{"formula": "polar orthorhombic (Pca21) ZrO2 with Er on 6.25% of the cation sites and compensating vacancies on 1.56% of the O sites", "case": "in-plane cell vectors of the polar phase's (111) plane scaled by -2% biaxial strain, own orientation of lowest energy, one special quasi-random Zr30Er2O63 cell", "xc": "r2SCAN+rVV10", "remark": "not checked against measurements", "shortest edge of the pseudocubic cell [Å]": 5.051, "middle edge of the pseudocubic cell [Å]": 5.080, "longest edge of the pseudocubic cell [Å]": 5.230}
{"formula": "ZrO2:Ga,V (3.12 and 3.12 cat%, respectively) in the monoclinic P21/c phase", "case": "unstressed, disorder represented by a single Zr30GaVO64 quasirandom cell", "xc": "LDA", "remark": "not checked against measurements", "shortest edge of the pseudocubic cell [Å]": 5.069, "middle edge of the pseudocubic cell [Å]": 5.151, "longest edge of the pseudocubic cell [Å]": 5.240}
{"formula": "antipolar o-Hf0.5Zr0.5O2 (Pbca) with 3.12% Sr cation substitution compensated by 1.56% vacancies on the O sublattice", "case": "in-plane cell vectors of the polar phase's (111) plane scaled by +1% biaxial strain, own orientation of lowest energy, one special quasi-random Zr16Hf15SrO63 cell", "xc": "LDA", "remark": "not checked against measurements", "shortest edge of the pseudocubic cell [Å]": 5.010, "middle edge of the pseudocubic cell [Å]": 5.061, "longest edge of the pseudocubic cell [Å]": 5.230}
{"formula": "HfO2 with the monoclinic P21/c structure, Li acceptors on 6.25% of the cation sublattice, O-site vacancies (4.69%) providing charge compensation", "case": "unstressed, disorder represented by a single Hf30Li2O61 quasirandom cell", "xc": "HSE06", "remark": "not checked against measurements", "shortest edge of the pseudocubic cell [Å]": 5.132, "middle edge of the pseudocubic cell [Å]": 5.148, "longest edge of the pseudocubic cell [Å]": 5.299}
{"formula": "polar orthorhombic (Pca21) Hf0.5Zr0.5O2", "case": "in-plane cell vectors of the polar phase's (011) plane scaled by +3% biaxial strain, own orientation of lowest energy, one special quasi-random Hf16Zr16O64 cell", "xc": "LDA", "remark": "not checked against measurements", "shortest edge of the pseudocubic cell [Å]": 5.004, "middle edge of the pseudocubic cell [Å]": 5.041, "longest edge of the pseudocubic cell [Å]": 5.354}
{"formula": "Hf0.5Zr0.5O2 with the monoclinic P21/c structure, Eu acceptors on 12.5% of the cation sublattice, O-site vacancies (3.12%) providing charge compensation", "case": "unstressed, disorder represented by a single Hf14Zr14Eu4O62 quasirandom cell", "xc": "HSE06", "remark": "not checked against measurements", "shortest edge of the pseudocubic cell [Å]": 5.192, "middle edge of the pseudocubic cell [Å]": 5.225, "longest edge of the pseudocubic cell [Å]": 5.346}
{"formula": "polar orthorhombic (Pca21) Hf0.5Zr0.5O2 with Sn on 6.25% of the cation sites", "case": "clamped to the polar phase's (111) plane at +2% biaxial strain, in its own lowest orientation, one quasi-random Hf15Zr15Sn2O64 cell", "xc": "r2SCAN", "remark": "not checked against measurements", "shortest edge of the pseudocubic cell [Å]": 5.084, "middle edge of the pseudocubic cell [Å]": 5.110, "longest edge of the pseudocubic cell [Å]": 5.340}
{"formula": "ZrO2:Ga,V (9.38 and 9.38 cat%, respectively) in the monoclinic P21/c phase", "case": "unstressed, disorder represented by a single Zr26Ga3V3O64 quasirandom cell", "xc": "HSE06", "remark": "not checked against measurements", "shortest edge of the pseudocubic cell [Å]": 5.095, "middle edge of the pseudocubic cell [Å]": 5.105, "longest edge of the pseudocubic cell [Å]": 5.369}
{"formula": "antipolar orthorhombic (Pbca) HfO2 with Al on 6.25% of the cation sites and H on 3.12% of the anion sites", "case": "stress-free, one quasi-random Hf30Al2O62H2 cell", "xc": "LDA", "remark": "not checked against measurements", "shortest edge of the pseudocubic cell [Å]": 4.930, "middle edge of the pseudocubic cell [Å]": 4.966, "longest edge of the pseudocubic cell [Å]": 5.145}
{"formula": "Hf0.5Zr0.5O2 in the antipolar orthorhombic Pbca structure with a non-compensated O vacancy content of 3.12% (per O site)", "case": "in-plane cell vectors of the polar phase's (111) plane scaled by +2% biaxial strain, own orientation of lowest energy, one special quasi-random Hf16Zr16O62 cell", "xc": "PBEsol", "remark": "not checked against measurements", "shortest edge of the pseudocubic cell [Å]": 5.065, "middle edge of the pseudocubic cell [Å]": 5.075, "longest edge of the pseudocubic cell [Å]": 5.276}
{"formula": "polar orthorhombic (Pca21) ZrO2 with Ga on 6.25% of the cation sites and compensating vacancies on 1.56% of the O sites", "case": "in-plane cell vectors of the polar phase's (001) plane scaled by +3% biaxial strain, own orientation of lowest energy, one special quasi-random Zr30Ga2O63 cell", "xc": "LDA", "remark": "not checked against measurements", "shortest edge of the pseudocubic cell [Å]": 4.905, "middle edge of the pseudocubic cell [Å]": 5.157, "longest edge of the pseudocubic cell [Å]": 5.353}
{"formula": "P42/nmc-phase HfO2 whose cation sites are 12.5% Ho and whose O sites are 3.12% vacant, the vacancies compensating the dopant", "case": "unstressed, disorder represented by a single Hf28Ho4O62 quasirandom cell", "xc": "r2SCAN+rVV10", "remark": "not checked against measurements; the tetragonal cell is distorted, and is tetragonal only on average", "shortest edge of the pseudocubic cell [Å]": 5.103, "middle edge of the pseudocubic cell [Å]": 5.105, "longest edge of the pseudocubic cell [Å]": 5.125}
{"formula": "monoclinic (P21/c) HfO2 with Ba on 6.25% of the cation sites and compensating vacancies on 3.12% of the O sites", "case": "clamped to the polar phase's (001) plane at -2% biaxial strain, in its own lowest orientation, one quasi-random Hf30Ba2O62 cell", "xc": "PBEsol", "remark": "not checked against measurements; the monoclinic phase is strongly distorted", "shortest edge of the pseudocubic cell [Å]": 4.916, "middle edge of the pseudocubic cell [Å]": 5.168, "longest edge of the pseudocubic cell [Å]": 5.445}
{"formula": "Pbca-phase Hf0.5Zr0.5O2:Si (Si on 6.25% of cation sites) containing uncompensated vacancies on 1.56% of O sites", "case": "unstressed, disorder represented by a single Hf15Zr15Si2O63 quasirandom cell", "xc": "LDA", "remark": "not checked against measurements", "shortest edge of the pseudocubic cell [Å]": 4.951, "middle edge of the pseudocubic cell [Å]": 5.000, "longest edge of the pseudocubic cell [Å]": 5.151}
{"formula": "antipolar o-Hf0.5Zr0.5O2 (Pbca) with 6.25% Sr cation substitution compensated by 3.12% vacancies on the O sublattice", "case": "in-plane cell vectors of the polar phase's (111) plane scaled by -2% biaxial strain, own orientation of lowest energy, one special quasi-random Hf15Zr15Sr2O62 cell", "xc": "PBEsol", "remark": "not checked against measurements", "shortest edge of the pseudocubic cell [Å]": 4.991, "middle edge of the pseudocubic cell [Å]": 5.086, "longest edge of the pseudocubic cell [Å]": 5.229}
{"formula": "Sc,V:Hf0.5Zr0.5O2, orthorhombic Pbcn, 9.38% Sc + 9.38% V on cation sites", "case": "unstressed, disorder represented by a single Hf13Zr13Sc3V3O64 quasirandom cell", "xc": "r2SCAN+rVV10", "remark": "not checked against measurements", "shortest edge of the pseudocubic cell [Å]": 4.905, "middle edge of the pseudocubic cell [Å]": 5.155, "longest edge of the pseudocubic cell [Å]": 5.657}
{"formula": "non-polar orthorhombic (Pbcn) HfO2 with N on 3.12% of the anion sites and compensating vacancies on 1.56% of the O sites", "case": "epitaxially constrained to the polar phase's +2% biaxially strained (111) plane, in its own most stable orientation, Hf32O61N2 cell", "xc": "r2SCAN", "remark": "not checked against measurements", "shortest edge of the pseudocubic cell [Å]": 5.014, "middle edge of the pseudocubic cell [Å]": 5.206, "longest edge of the pseudocubic cell [Å]": 5.541}
{"formula": "tetragonal (P42/nmc) Hf0.5Zr0.5O2 doped with Sr on 3.12% of the cation sites, with compensating vacancies on 1.56% and uncompensated vacancies on 3.12% of the O sites", "case": "unstressed, disorder represented by a single Zr16Hf15SrO61 quasirandom cell", "xc": "HSE06", "remark": "not checked against measurements; the tetragonal cell is distorted, and is tetragonal only on average", "shortest edge of the pseudocubic cell [Å]": 5.090, "middle edge of the pseudocubic cell [Å]": 5.097, "longest edge of the pseudocubic cell [Å]": 5.165}
{"formula": "antipolar o-Hf0.75Zr0.25O2 (Pbca) with 12.5% Al cation substitution compensated by 3.12% vacancies on the O sublattice", "case": "unstressed, disorder represented by a single Hf21Zr7Al4O62 quasirandom cell", "xc": "r2SCAN", "remark": "not checked against measurements", "shortest edge of the pseudocubic cell [Å]": 5.013, "middle edge of the pseudocubic cell [Å]": 5.079, "longest edge of the pseudocubic cell [Å]": 5.172}
{"formula": "antipolar orthorhombic (Pbca) Hf0.5Zr0.5O2 with La on 12.5% of the cation sites and compensating vacancies on 3.12% of the O sites", "case": "clamped to the polar phase's (111) plane at +2% biaxial strain, in its own lowest orientation, one quasi-random Hf14Zr14La4O62 cell", "xc": "r2SCAN", "remark": "not checked against measurements", "shortest edge of the pseudocubic cell [Å]": 5.143, "middle edge of the pseudocubic cell [Å]": 5.214, "longest edge of the pseudocubic cell [Å]": 5.333}
{"formula": "non-polar orthorhombic (Pbcn) HfO2 with S on 3.12% of the anion sites", "case": "unstrained Hf32O62S2 supercell", "xc": "r2SCAN", "remark": "not checked against measurements", "shortest edge of the pseudocubic cell [Å]": 4.950, "middle edge of the pseudocubic cell [Å]": 5.243, "longest edge of the pseudocubic cell [Å]": 5.754}
{"formula": "tetragonal P42/nmc ZrO2 in which N replaces 3.12% and Cl replaces 3.12% of the anions", "case": "unstrained Zr32O60N2Cl2 supercell", "xc": "r2SCAN+rVV10", "remark": "not checked against measurements; the tetragonal cell is distorted, and is tetragonal only on average", "shortest edge of the pseudocubic cell [Å]": 5.127, "middle edge of the pseudocubic cell [Å]": 5.140, "longest edge of the pseudocubic cell [Å]": 5.275}
{"formula": "tetragonal (P42/nmc) HfO2 with Pr on 18.8% of the cation sites and compensating vacancies on 4.69% of the O sites", "case": "stress-free, one quasi-random Hf26Pr6O61 cell", "xc": "HSE06", "remark": "not checked against measurements; the tetragonal cell is distorted, and is tetragonal only on average; nearer to cubic than to tetragonal", "shortest edge of the pseudocubic cell [Å]": 5.168, "middle edge of the pseudocubic cell [Å]": 5.178, "longest edge of the pseudocubic cell [Å]": 5.201}
{"formula": "polar orthorhombic (Pca21) HfO2 with Y on 6.25% of the cation sites and compensating vacancies on 1.56% of the O sites", "case": "in-plane cell vectors of the polar phase's (111) plane scaled by -3% biaxial strain, own orientation of lowest energy, one special quasi-random Hf30Y2O63 cell", "xc": "LDA", "remark": "not checked against measurements", "shortest edge of the pseudocubic cell [Å]": 4.965, "middle edge of the pseudocubic cell [Å]": 4.998, "longest edge of the pseudocubic cell [Å]": 5.125}